[PET-OMat-S (machine-learned potential)] Mg2NiCd2Zn (F222), +1% uniaxial strain along [100]: V/N = 18.4 A^3/atom
[GGA-PBE] Fe5NiO8 (R-3m, #166), -0.5% (0001) biaxial strain (remark: not the ground state): V/N = 10.7 A^3/atom